Calculated properties

MgO (magnesium oxide) (No. 225), (111) plane strained biaxially by -2.4%
functional: rigid-ion Morse (force field)
total energy per atom referenced to zero strain: 12.54 meV per atom
direction-averaged in-plane stress σip (positive for tension): -9.143 GPa

Cd2SeTe (P-4m2), -2.4% biaxial strain in the (001) plane, other dimensions held
functional: bond-order (force field)
total energy per atom referenced to zero strain: 10.61 meV per atom
direction-averaged in-plane stress σip (positive for tension): -2.481 GPa